Simulation summary

triclinic Ra₃Sr₃Se₂O₄ (P1̄, No. 2) | r2SCAN+rVV10 | calculated band gap: 2.18 eV
triclinic Li₂ZnSnS₃Se (P1, No. 1) | r2SCAN+SOC | hole mass (harmonic mean over directions): 0.592 m_e
B1 YN, biaxial ε_∥ = +1%, (001) plane | HSE06 | lowest optical phonon at the zone centre (negative if imaginary): 169.4 cm⁻¹
monoclinic Pt₂InF₈ (C2/m, No. 12) | MS-B86bl | density of states within about 0.4 eV of the Fermi level: 0.241 states/eV per atom
rhombohedral LuCoH₆ (R3̄m, No. 166), biaxial ε_∥ = +1.5%, (0001) plane | HSE06+BSE (remark: doubtful) | binding energy of the lowest direct exciton: 0.492 eV
trigonal Li₂TiN₂ (P3̄m1, No. 164), using the Li₂HfN₂ cell parameters | PBEsol | calculated smallest direct gap: 1.335 eV
LaCuAl2Ga (I4mm), +3% biaxial strain in the (001) plane, other dimensions held | MACE-MPA-0 (machine-learned potential) (remark: without LO-TO splitting) | highest zone-center phonon: 255 cm⁻¹
ZrTiSe2Te2 (P3m1) | optB88-vdW | formation energy: -1.08 eV per atom
hexagonal Rh₂B₃ (P6₃/mmc, No. 194) | LDA | density of states within about 0.2 eV of the Fermi level: 0.446 states/eV per atom
W2CuRuIr2Rh2 (C222) | OFR2 (remark: doubtful: it includes the strain energy of another functional's geometry) | energy of mixing from WCuIrRh and WRuIrRh in the I-4m2 structure: 18.58 meV/atom
triclinic ordered Zr₀.₅Ti₀.₅S₂ (P1̄, No. 2) | LDA | volume: 18.1 Å³ per atom
Ta2W2Nb (I4mm) | r2SCAN | lowest optical phonon at the zone centre (negative if imaginary): 73.54 cm⁻¹
tetragonal MgZr₂Sn (P4/mmm, No. 123) | WC | formation energy: -0.34 eV per atom
trigonal Zr₃S₅Te (P3m1, No. 156), +1.5% [112̄0] uniaxial strain | r2SCAN+D3(BJ) | volume: 24.2 Å³ per atom
tetragonal ordered Si₀.₅Ge₀.₁Sn₀.₄ (I4̄m2, No. 119), under 2 GPa pressure | HSE06 | calculated band gap: 0.78 eV
BaN2 (I4/mmm) | HSE06 | density of states within about 0.2 eV of the Fermi level: 0.442 states/eV per atom | mean Fermi velocity: 6.644 10⁵ m/s